Computed values

Compound & Space group & System & Functional & Result & measured \\
\hline
YNiSi2 & Cmcm & - & GGA-PBEsol & density 5.34 g/cm³; states at Fermi level 0.38 per eV per atom & - \\
C14 Mo$_2$Co$_3$Si & - & - & r²SCAN & density 9.23 g/cm³; energy above competing phases 28 meV/atom; cohesive energy 5.20 eV/atom; states at Fermi level 1.00 per eV per atom & - \\
Cs2HfTe3 & C2/c & no spin & GGA-PBE & density 4.91 g/cm³; cohesive energy 3.55 eV/atom & - \\
NaCaSb & P-62m & - & r²SCAN & density 3.54 g/cm³; energy above competing phases -40 meV/atom; cohesive energy 2.86 eV/atom & - \\
wurtzite lithium fluoride & P6$_3$mc, no. 186 & - & r²SCAN & density 2.19 g/cm³; energy above competing phases 32 meV/atom; cohesive energy 4.37 eV/atom & LiF (Fm-3m): density 2.6 g/cm³ (single crystal, 293 K), cohesive energy 199 kcal/mol \\
La$_3$Pt$_2$Sn$_3$ & P$\bar{6}$2m, no. 189 & - & r²SCAN & density 9.10 g/cm³; energy above competing phases 74 meV/atom; cohesive energy 5.14 eV/atom; states at Fermi level 0.50 per eV per atom & - \\
cuprous telluride (Cu$_2$Te) & Fm$\bar{3}$m, no. 225 & - & r²SCAN & density 7.39 g/cm³; energy above competing phases 168 meV/atom; cohesive energy 3.26 eV/atom & Cu2Te (hexagonal, P6/mmm): density 7.41 g/cm³ (calculated (X-ray) density); Cu2Te (phase not stated): cohesive energy 3.18 eV per atom (heats of formation) \\
La$_5$SbSe$_4$ & I4/mmm, no. 139 & - & GGA-PBE & density 6.29 g/cm³; energy above competing phases 16 meV/atom; cohesive energy 5.27 eV/atom; states at Fermi level 0.58 per eV per atom & - \\